N<sub>3</sub>TaYZr (space group P2<sub>1</sub>/m) by r²SCAN => shear modulus 146 GPa, Young's modulus 365 GPa, Poisson ratio 0.25, density 9.02 g/cm³, hydrostatic bulk modulus 241 GPa, universal anisotropy index 0.21
Pd<sub>2</sub>RhZr<sub>3</sub> (space group Cmmm) by r²SCAN => elastic constant (C11) 199 GPa, elastic constant (C12) 134 GPa, elastic constant (C13) 155 GPa, elastic constant (C22) 169 GPa, elastic constant (C23) 138 GPa, elastic constant (C33) 159 GPa
F<sub>7</sub>MnYb (space group P2<sub>1</sub>) by r2SCAN+U => mean Bader basin volume (Yb) 11.6 Å³, mean Bader basin volume (Mn) 6.2 Å³, mean Bader basin volume (F) 13.7 Å³
Na5SiAs3 (space group P21/c) by r²SCAN => shear modulus 16.5 GPa, Young's modulus 41.8 GPa, Poisson ratio 0.27, density 2.99 g/cm³, hydrostatic bulk modulus 29.5 GPa, universal anisotropy index 0.49
O<sub>8</sub>OsRaSr<sub>2</sub> (space group P2/m) by r2SCAN shifted to the HSE06 gap => refractive index at long wavelengths 2.56, electronic permittivity 6.53, refractive index at 589 nm 2.70, birefringence at long wavelengths 0.135, birefringence at 589 nm 0.619, onset of direct absorption at 1 per μm 1.31 eV
Ga<sub>3</sub>InTi<sub>12</sub> (space group Pmmm) by r²SCAN (remark: metallic, and in good metals electrons carry most of the heat) => bulk over shear modulus 1.74, longitudinal sound speed 5.99 km/s, transverse sound speed 3.42 km/s, mean sound speed 3.80 km/s, Debye temperature 442 K, minimum lattice thermal conductivity 1.1 W/(m K)
L10 FeNi by r²SCAN => states at the Fermi level per eV per atom of its element (Fe 3d) 0.62, states at the Fermi level per eV per atom of its element (Ni 3d) 0.39
LiAlB14 (space group Imma) by r²SCAN => elastic constant (C11) 547 GPa, elastic constant (C12) 44.9 GPa, elastic constant (C13) 92.3 GPa, elastic constant (C22) 458 GPa, elastic constant (C23) 37.0 GPa, elastic constant (C33) 461 GPa